| Compound | Case | Method | Remark | Result |
|---|---|---|---|---|
| fluorinated monoclinic HfO2(-111), with 18.3 F per nm² | ligand transfer F* + Ga(NMe2)3 → NMe2* + GaF(NMe2)2, which hands NMe2 to a top Hf atom (originally bonded to 5 F and 3 O), 1.31 nm² cell | r²SCAN+rVV10 | not checked against measurements; the starting site has a lower form; the surface is metastable, as it has a lower form | binding energy of the reactant on the surface before reaction (negative if bound) -1.14 eV; ΔE_rxn (separated reactants → separated products) 0.50 eV; ΔE_rxn (separated reactants → adsorbed products, before desorption) -1.19 eV; desorption energy of the gaseous reaction product 1.69 eV; reaction energy from the separated reactants to the separated products, in the surface's lowest form found 0.31 eV |
| [Si(H3SiO4)2(OH)2] (solvent: water) | tetrahedral, singlet, ligand bound by 2 O, protonated at O ×6; ligand, in any protonation state: silicate | B3LYP-D4/C-PCM with no outer waters | - | Si–O(ligand) distance 1.627 Å; Si–OOH distance 1.629 Å |
| one Li atom on free-standing pristine monolayer h-BN, at 6% biaxial tension | where it lands, in a periodic sheet of 72 atoms | r²SCAN+rVV10 | - | absolute HOMO level on the vacuum scale, atom side -2.87 eV; ε_LUMO relative to E_vac on the atom's side -1.98 eV |
| wurtzite GaN with Sc on 50% of the cation sites, with the dopants filling adjacent basal planes in turn | stress-free, Ga24Sc24N48 cell, lowest unconstrained path found for polarization reversal in 48 formula units | DFT (LDA) | not checked against measurements | polarisation switching barrier 74.6 meV per formula unit |